First-principles data

ordered Mg₀.₃₇₅Cd₀.₆₂₅Te (#6) by DFT (PBEsol) (remark: doubtful: it includes the strain energy of another functional's geometry) => energy relative to the Amm2 order with 54% unlike pairs -0.337 meV/atom